First-principles data

CaO₆Pd₂Sr (Amm2), uniaxial strain ∥ [010]: -2.4% / GGA-PBEsol / average volume per atom: 12 Å³ per atom
Ge₃Pb₆Sn (I4̄m2), ε_biax = -1.5% in the (001) plane / PET-MAD-S 1.6 (machine-learned potential) / average volume per atom: 35 Å³ per atom
Al₆As₆GaN (Cm), uniaxial strain ∥ [100]: -2.4% / GGA-PBEsol / average volume per atom: 20 Å³ per atom
B20 chromium monogermanide, ε_biax = -1% in the (001) plane / MACE-MPA-0 (machine-learned potential) / average volume per atom: 14 Å³ per atom